| Crystal | System | Method | Remark | Energy relative to O on the surface [eV] |
|---|---|---|---|---|
| Si-terminated NbSi₂(10-12) with subsurface interstitial O | 10 O adatoms per cell (9.8 nm⁻²), the most weakly bound one moved to its preferred subsurface site no deeper than 2.15 Å while the rest remain adsorbed | r2SCAN+rVV10 on rescaled rev-vdW-DF2 geometries | the same calculation in rev-vdW-DF2 missed its lab check on pure metals; the layer reconstructs the surface, and other reconstructions may be lower; metastable, as a structure with another adatom moved lies lower; reference state: metastable, as a structure with one of the layer's atoms under the surface lies lower | 0.20 |
| Al-terminated Al₃Ti(110) with subsurface interstitial O | weakest-bound O at 5.7 atoms/nm² (4/cell), most stable site at 2.15–5 Å depth, others still adsorbed | BEEF-vdW on rescaled rev-vdW-DF2 geometries | the same calculation in rev-vdW-DF2 missed its lab check on pure metals; reference state: metastable, as a structure with another adatom moved lies lower | 1.64 |
| subsurface interstitial O under the stepped Ru(10-15) surface | the most weakly bound atom of an adsorbed layer of 4.9 O atoms/nm² (5 per cell), with the others left on the surface, most stable site up to 2.15 Å deep | r2SCAN+rVV10 on rescaled rev-vdW-DF2 geometries | the same calculation in rev-vdW-DF2 missed its lab check on pure metals | 2.14 |
| W(110) with subsurface interstitial O | 3 O adatoms per cell (5.3 nm⁻²), the most weakly bound one moved to its preferred subsurface site no deeper than 2.15 Å while the rest remain adsorbed | rev-vdW-DF2 | this method missed its lab check on pure metals; metastable, as a structure with another adatom moved lies lower | 4.08 |